First-principles data

According to r2SCAN, an O atom (bonded to 3 In and 1 Ga; 2.93 Å from the defect) at an O vacancy (charge 0; the missing O was bonded to 2 In and 1 Ga; nearest metals Ga at 1.8 Å, In at 2.1 Å, In at 2.6 Å, In at 3.1 Å and In at 3.2 Å) in amorphous In-Ga-Zn oxide (In:Ga:Zn = 10:1:1) (remark: such values missed their lab check; a learned potential made the glass; it may ionize in a larger cell) has a quadrupole coupling C_Q of ¹⁷O of -2.98 MHz and a field-gradient asymmetry η of 0.47.